Calculated properties

Q: What does HSE06 give for a defect pair of a F interstitial and Al at the Ga position (F_i–Al_Ga) in indium gallium zinc oxide (P2/m, no. 10) (Ga and Zn ordered in rows, charge 0, spin 1/2, about C1 symmetry, nucleus: In with 6 O at 2.14 to 2.25 Å, 4.94 Å from the atom with the most spin) (remark: the isotropic part lacks core polarization)?
A: The smallest-magnitude principal value of the ¹¹⁵In hyperfine tensor is -5.72 MHz, the ¹¹⁵In A-tensor principal component (middle in magnitude) is -6.39 MHz and the A(¹¹⁵In) principal value (largest in magnitude) is -6.47 MHz.

Q: What does r²SCAN+rVV10 give for acetylacetone (enol) adsorbed on bare α-Al2O3(0001) (molecular adsorption, coverage 0.73 nm⁻²) (remark: at best metastable, as a reacted form is lower in r2SCAN+rVV10)?
A: The shortest O(adsorbate)-Al(surface) bond length is 1.92 Å, the largest Δd(O-H) on adsorption is -0.040 Å, the largest Δd(C-O) on adsorption is 0.035 Å and the maximum change in C–C bond length upon adsorption is -0.021 Å.

Task: estimate the transition-state theory on r²SCAN+rVV10 result for bis(ethylcyclopentadienyl)ruthenium adsorbed on a full inhibitor layer of benzotriazole (bound by benzotriazole → C6H5N3*; 1.9 per nm²) on clean Ru(0001) (cell footprint 1.57 nm²) (remark: not checked against measurements; with estimated vibrations).
Answer: activation energy of non-dissociative desorption at 250 °C (Arrhenius) 1.04 eV, log10 of the prefactor of molecular desorption in s⁻¹ at 250 °C 18.2, log10 of the first-order rate constant for molecular desorption in s⁻¹ at 150 °C 5.9, log10 of the first-order rate constant for molecular desorption in s⁻¹ at 250 °C 8.3 and log10 of the first-order rate constant for molecular desorption in s⁻¹ at 350 °C 9.8

Q: What does transition-state theory on HSE06-D3(BJ)//r²SCAN+rVV10 give for the reaction GeH4 → GeH3* + H* (opening one of the surface's Si-O bonds) on dried a-SiO2 substrate with strained Si exposed at the surface and free OH at 1.4 groups/nm² (at a gas pressure of 10 Pa, in a 1.45 nm² simulation cell) (remark: r2SCAN+rVV10 missed its lab check on sticking probabilities; one patch of a glass that a learned potential made; the product can fall back, so it assumes a further step that takes 1 s; the slab has a lower form)?
A: The base-10 logarithm of the per-site net rate in s⁻¹ at 150 °C, assuming no competing reactions is -2.4, the base-10 logarithm of the per-site net rate in s⁻¹ at 250 °C, assuming no competing reactions is -2.5, the base-10 logarithm of the per-site net rate in s⁻¹ at 350 °C, assuming no competing reactions is -4.0 and the base-10 logarithm of the per-site net rate in s⁻¹ at 450 °C, assuming no competing reactions is -5.1.

Q: What does HSE06 give for an N vacancy near the interface of pseudomorphic Al0.5Ga0.5N on GaN(0001) (in GaN, 6.2 Å from interface 2 (GaN (000-1), N face, against Al0.5Ga0.5N), 4 Ga neighbours) (remark: one site in one model; this method missed its lab check)?
A: The Fermi-contact term A_iso for Ga-69, atom of highest spin density, q = 0 is 764.6 MHz.

Q: What does r²SCAN on HSE06 geometries give for the Ga–vacancy pair (V_Si–Ga_Si) in elemental silicon (charge 0, spin 1/2, about Cs symmetry, nucleus: Si with 3 Si at 2.37 to 2.44 Å, 3.73 Å from the atom with the most spin, mean of 2 alike) (remark: the isotropic part lacks core polarization)?
A: The isotropic HFCC of ²⁹Si is -69.9 MHz and the ²⁹Si anisotropic HFCC A_aniso (A∥ = A_iso + 2A_aniso) is -4.15 MHz.

Q: What does r2SCAN give for nickel monosilicide (Pnma, no. 62) (MnP prototype, b < a < c setting, isotropic in-plane tensile strain in (001), perpendicular direction free to relax)?
A: The out-of-plane strain at 14% biaxial strain is -17.2 %.

Q: What does r²SCAN+rVV10 give for layer-ordered wurtzite GaN with Sc on 41.7% of cation sites, filling one basal plane after the next adjacent one (unstrained Ga28Sc20N48 supercell) (remark: not checked against measurements)?
A: The thickness-mode electromechanical coupling coefficient kt² is 4.1 %.

Task: estimate the r²SCAN+rVV10 result for t-BaTiO3(001) (space group P4mm) between TiC(001) electrodes in short circuit (17 cation planes thick, ending in TiO2, rock-salt TiC strained to fit the film, abrupt single-domain model, planes counted from the interface that the polarization points away from) (remark: not checked against measurements; the electrode is strained by up to 8.2%).
Answer: DOS at the Fermi level in cation layer 1 0.077 per eV per cation, DOS at the Fermi level in cation layer 2 0.0012 per eV per cation, DOS at the Fermi level in cation layer 3 0.0053 per eV per cation, DOS at the Fermi level in cation layer 4 8.2e-05 per eV per cation, DOS at the Fermi level in cation layer 5 0.00041 per eV per cation and DOS at the Fermi level in cation layer 6 5.7e-06 per eV per cation

Task: estimate the a collision-limit estimate on ωB97M-V//PBE0-D3(BJ) result for the gas-phase reaction Rh(allyl)(CO)3 → Rh(CO)3 + allyl (remark: not checked against measurements).
Answer: log10(k∞,max/s⁻¹) at 200 °C -5.0, log10(k∞,max/s⁻¹) at 300 °C -0.6 and log10(k∞,max/s⁻¹) at 400 °C 2.5

Q: What does rev-vdW-DF2 give for the reaction cyclo[C(CHCH)CHCHCHCH]* → cyclo[C(CCH)CHCHCHCH]* + H* on Mo(110) (remark: not checked against measurements)?
A: The ΔrE for separately adsorbed species is -0.39 eV.

Q: What does r²SCAN+rVV10 give for Co single atom + V_S(top) in free-standing 1T-SnS2 monolayer (at the top of the penetration barrier)?
A: The height relative to the layer mid-plane (negative below) is 0.53 Å, the net Bader charge of Co is 0.19 e, the site-projected moment of Co (Hirshfeld scheme) is 1.43 Bohr magnetons, the net magnetic moment (spin) is 1 Bohr magnetons, the shortest cobalt–tin distance is 2.42 Å and the deformation energy of the sheet is 0.94 eV.